Simulation summary

crystal	system	functional	remark	electronic free energy relative to its polar form with 10×10¹³ holes per cm² [meV per 8-atom cell]	electronic free energy relative to its polar form with 3×10¹³ holes per cm² [meV per 8-atom cell]	electronic free energy relative to its polar form with 1×10¹³ holes per cm² [meV per 8-atom cell]	electronic free energy relative to its polar form with no carriers [meV per 8-atom cell]	electronic free energy relative to its polar form with 1×10¹³ electrons per cm² [meV per 8-atom cell]	electronic free energy relative to its polar form with 3×10¹³ electrons per cm² [meV per 8-atom cell]
NbOI2-type monolayer of NbOI2 at the transition state of uniform polarization reversal	doped by two symmetric gates, carriers at 300 K, atoms held fixed	r²SCAN+rVV10	not checked against measurements	13.01	11.76	11.38	11.19	9.03	4.81